{"formula": "indium phosphide (InP)", "case": "substitutional Fe on the In site, neutral charge state, spin magnetic moment 5 μ_B", "xc": "HSE06", "separation between the iron atom and each of its 4 nearest phosphorus atoms [Å]": 2.40, "Fe–P stretching force constant for the 4 nearest P neighbors [eV/Å²]": 4.6}